Calculated properties

C10H19NO6 (P1) / r2SCAN+rVV10 / bulk modulus 19 GPa